First-principles data

According to r²SCAN, an O atom (bonded to 3 In; 3.17 Å from the defect) at an O vacancy (charge 0; the missing O was bonded to 1 In and 2 Zn; nearest metals In at 1.2 Å, Zn at 1.8 Å, Zn at 1.8 Å, In at 3.4 Å and Zn at 3.5 Å) in indium zinc oxide (amorphous, 1 In per 1 Zn) (remark: not checked against measurements; a learned potential made the glass; with the core hole its sign may differ) has an initial-state O 1s binding-energy shift (relative to its element's mean in the defect-free film) of -0.24 eV and an initial-state O 1s binding-energy shift (relative to the same atom without the defect) of -0.01 eV.

At the harmonic transition-state theory on rev-vdW-DF2 level, the reaction Al(N(CH3)2)(EtCp)* → Al(N(CH3)2)* + (EtCp)* on Al-terminated NiAl(100) (remark: this method missed its lab check on barriers; an adsorbate's ring lies on the surface, and has nearly left its metal; the barrier may be far too high, as the top wasn't joined to the reactant; no saddle, as the path falls straight to the products) shows a log10 of the forward rate constant in s⁻¹ (200 °C) of 5.5, a log10 of the forward rate constant in s⁻¹ (300 °C) of 7.1 and a log10 of the forward rate constant in s⁻¹ (400 °C) of 8.2.

At the ωB97M-V/SMD//B3LYP-D4 level, the reaction of Si(NHSiH3)2(NH2)-NHSiH3 (Si3N4 cluster model) with two HF in water to break the Si–N bond (explicit solvation by 3 extra waters, 1 molar etchant in preassociated form, associative channel) (remark: this method missed its lab check) shows a Gibbs energy of the product complex relative to the separated reactants (25 °C) of -95.4 kJ/mol.

At the r²SCAN level, oxygen vacancy near the a-HfO2/a-SiO2 interface (0.8 Å from interface 1 on the amorphous SiO2 side) (remark: one site in one model; a nearby site is lower; a lower state of another sort isn't counted; the same calculation in HSE06 missed its lab check) shows a transition level above valence band of amorphous HfO2 (+2/0) of 1.20 eV.

At the TASK level, a three-N-backbonded Si dangling bond plus SH near the interface between Si3N4 and the polar faces of GaN (GaN(000-1)/a-Si3N4, N face, interface 2, distance 1.0 Å into a-Si3N4) (remark: one site in one model; a metastable level in HSE06; the glass itself may hold the carrier; a lower structure may be missing; the passivant also bonds to other atoms; the passivant doesn't stay bonded at the defect; the defect moves or rebonds away from this site; the same calculation in HSE06 missed its lab check) shows a transition level above valence band of GaN (+4/+3) of 0.73 eV.

According to r²SCAN, cleavage on the (110) plane of RuTi in Pm-3m (cut between atomic planes 2.17 Å apart, with Ru and Ti outermost on both sides) has a traction (at a rigid opening of 0.15 Å) of 18.0 GPa, a traction (at a rigid opening of 0.3 Å) of 29.0 GPa, a traction (at a rigid opening of 0.45 Å) of 34.8 GPa, a traction (at a rigid opening of 0.6 Å) of 36.7 GPa, a traction (at a rigid opening of 0.8 Å) of 35.2 GPa and a traction (at a rigid opening of 1.05 Å) of 30.5 GPa.

At the r2SCAN on HSE06 geometries level, Zr replacing Hf adjacent to C replacing O (Zr_Hf–C_O) in o-hafnium oxide in Pca2_1, orthorhombic (charge -1, spin 1/2, on the O site with 4 Hf at a mean 2.18 Å, about C1 symmetry, nucleus: Zr with 6 O at 2.05 to 2.29 Å and 1 C at 2.19 Å, part of the defect, 2.19 Å from the atom with the most spin) (remark: this charge is never the stable one; the electron may be partly the host's own; the isotropic part lacks core polarization; in a test radical the isotropic part was over 25% off the all-electron value) shows an axial ⁹¹Zr hyperfine coupling b (A∥ = a + 2b) of -8.67 MHz.

At the G0W0@ωB97X-D3(BJ)//ωB97X-D3(BJ) level, gaseous Ti(NH2)2(NMe2) (name: diamido(dimethylamido)titanium) (remark: not checked against measurements) shows a binding energy of occupied level 13 (counted from the highest, with levels of like energy grouped) of 19.8 eV, a binding energy of occupied level 14 (counted from the highest, with levels of like energy grouped) of 22.8 eV, a binding energy of occupied level 15 (counted from the highest, with levels of like energy grouped) of 25.4 eV and a binding energy of occupied level 16 (counted from the highest, with levels of like energy grouped) of 27.1 eV.

According to PBE0-D3(BJ)//ωB97X-D3(BJ), the gas-phase protolysis Sn(CH3)4 + CH3SH → Sn(CH3S)(CH3)3 + CH4 has a reaction enthalpy at 298 K of -85.8 kJ/mol.

According to PBE0-D3(BJ)/SMD//B3LYP-D4, HF-induced splitting of Ga(OH)F(H2O)-OGa(OH)2(H2O) (Ga2O3 model cluster) at its Ga–O bond with H3O⁺ as co-reactant under aqueous conditions (1 M pre-complexed etchant, +3 explicit H2O, new metal-ligand bond forms first) (remark: this method missed its lab check; the metal has fewer neighbors than in many solids, so may react far more easily than its film; the metal may hold too few waters; ωB97M-V's barriers on metals are below measured ones; forms with a further bridge, which can be much lower, were left out) has a Gibbs energy barrier at 25 °C (largest rise from the reactants or any minimum reached first) of 31.6 kJ/mol and a log10 of the Eyring rate per bond in s⁻¹ (25 °C, 1 mol/L of preassociated etchant) of 7.3.

At the HSE level, Y replacing Zr (Y_Zr) in ordered Hf0.5Zr0.5O2 in Pc, monoclinic (polar orthorhombic phase, Hf and Zr in alternate (001) planes, charge +1, spin 1, about C1 symmetry, nucleus: O with 2 Hf at 2.06 to 2.34 Å, 1 Zr at 2.18 Å and 1 O at 2.34 Å, 2.93 Å from the atom with the most spin) (remark: a lower, rearranged state exists) shows a net p spin on the atom (in its PAW sphere) of 0.288 electrons.

According to r2SCAN ΔSCF, an O atom (bonded to 2 Hf at 2.06 to 2.11 Å and 1 Zr at 2.07 Å; 2.4 Å from the defect's centre; 3.6 Å into the orthorhombic Hf0.5Zr0.5O2 from the electrode's outer plane that the polarization points away from) at F on O's site (1.4 Å outside the electrode's outer plane that the polarization points away from) in a stack of orthorhombic Hf0.5Zr0.5O2 between TiN(111) electrodes (remark: atoms' shifts narrowly missed their lab check; one small model of the interface; atoms move off their sites; the stack's own moments are left out) has a core-level O 1s binding-energy shift (relative to the same atom without the defect) of -0.10 eV.

According to rev-vdW-DF2, Ir(EtCp)(cod) adsorbed on Ir(111) precovered with 3.7 CO per nm² (1.61 nm² cell, cod: 1,5-cyclooctadiene) has a longest C-C bond length within the adsorbate of 1.54 Å, a longest Ir-C bond length within the adsorbate of 2.28 Å and a C-H bond length within the adsorbate of 1.14 Å.

According to harmonic transition-state theory on rev-vdW-DF2, the reaction Rh(EtCp)(cod)* → Rh(EtCp)* + cod* on Rh(111) precovered with 10.2 H per nm² (1.57 nm² cell, cod: 1,5-cyclooctadiene) (remark: this method missed its lab check on clean surfaces' barriers; any barrier to entering the layer is left out; DFT didn't follow the whole path; may be too fast, as any rise to the separated fragments isn't counted) has a log10 of the reaction probability per collision from the gas (300 °C, if the layer doesn't block it) of -4.3.

According to rev-vdW-DF2, an ordered monolayer of the sulfonic acid C8H18O3S (R-SO3H → RSO3* + H*, R = octyl, H* on a surface anion) on clean (1-102) facet of α-phase Al2O3 (remark: not checked against measurements; a small difference, which magnifies errors) has a reaction energy per added molecule (on going from 2.74 to 4.11 per nm², negative if favourable) of -4.2 eV.

According to LC-ωPBE-D3(BJ)/SMD//B3LYP-D4 with no outer waters, the aqueous conversion of [RuO2(C6H6O7)(H2O)] (trigonal bipyramidal, triplet, ligand bound by 1 alcohol O and 1 carboxyl O, protonated at carboxyl O ×2) to [RuO(C6H6O7)(OH)2(H2O)] (octahedral, singlet, ligand bound by 1 alcohol O and 1 carboxyl O, protonated at carboxyl O ×2) (balanced by liquid water; ligand, in any protonation state: citrate) (remark: not checked against measurements) has a standard Gibbs energy change at 25 °C of 36.9 kJ/mol.

According to RPBE, a single Zn atom adsorbed on Ta(100) (remark: the same calculation in r2SCAN+rVV10 missed its lab check on metal adatoms) has an adsorption energy from the free atom (negative if bound) of -1.048 eV.

At the r2SCAN on HSE06 geometries level, Ga on Si's site next to S on O's site in α-quartz SiO2 in P3221 (charge 0, spin 1/2, about C1 symmetry, nucleus: O with 2 Si at 1.61 to 1.62 Å, 3.07 Å from the atom with the most spin) shows a quadrupole coupling eQVzz/h of ¹⁷O of -5.28 MHz and a net spin on the atom (in its Voronoi cell) of 0.011 electrons.

According to HSE, interstitial H near the interface of SiO2 on relaxed Si0.25Ge0.75(001) (0.4 Å into the Si0.25Ge0.75 from interface 1, bonded to 2 Si at charge +1, bonded to 1 Si at charge -1, Fermi level at the VBM of Si0.25Ge0.75, against H2 molecules) (remark: one site in one model; not checked against measurements) has a formation energy (charge +1) of 0.71 eV and a formation energy (charge 0) of 1.44 eV.

At the GGA-PBEsol level, polar orthorhombic (Pca21) Hf0.5Zr0.5O2 with Zn on 3.12% of the cation sites and compensating vacancies on 1.56% of the O sites ((001) film at -2% biaxial strain, one quasi-random Zr16Hf15ZnO63 cell, lowest unconstrained path found for polarization reversal in 32 formula units) (remark: not checked against measurements; the path passes a structure below both polar states) shows a switching barrier of 27.3 meV per formula unit.

According to r²SCAN, Si substituted at Ni sites of the NiAl(110)/wurtzite AlN(000-1) coincidence interface, N-terminated on the AlN side (solute coverage 1 atom per 0.93 nm², 8:11 coincidence cell, 12.4° rotation, AlN strained 3.7% and -2.7%) (remark: not checked against measurements; an idealized interface, with no sites tried inside the AlN) has a segregation energy from a substitutional site in bulk NiAl (negative if bound) (most stable site) of -2.55 eV.

According to r2SCAN+rVV10//rev-vdW-DF2, Al(acac)Cl adsorbed on Al/Cu-terminated η2-CuAl(001) (axes b < c < a) (acac: acetylacetonate) (remark: the same calculation in rev-vdW-DF2 missed its lab check) has a formation energy (against Al(s), CH4(g), H2O(g), HCl(g) and H2(g)) of 0.68 eV.

According to B3LYP-D4/C-PCM, the earliest transition state on the aqueous H2O2 oxidation path of the Ga-P bond of the GaP cluster Ga(OH)2(H2O)-PH2 (6 further explicit waters, etchant at 1 mol/L, multistep oxidation; at this point: Ga-O forms) has a Ga-P distance (bond to the leaving group) of 2.327 Å, a magnitude of the imaginary frequency of 73 cm-1, a Ga-O distance (forming bond) of 2.658 Å and an angle between the forming bond and the bond to the leaving group of 79 degrees.

At the harmonic transition-state theory on r2SCAN+rVV10//rev-vdW-DF2 level, splitting of CH3C(CH)O* into co-products CH3CO* and CH* on the (111) face of platinum (remark: the same calculation in rev-vdW-DF2 missed its lab check on barriers) shows a log10 of the forward rate constant in s⁻¹ (200 °C) of 5.2, a log10 of the forward rate constant in s⁻¹ (300 °C) of 6.5, a log10 of the forward rate constant in s⁻¹ (400 °C) of 7.4 and a log10 of the backward rate constant in s⁻¹ (300 °C, per site at unit coverages) of -0.6.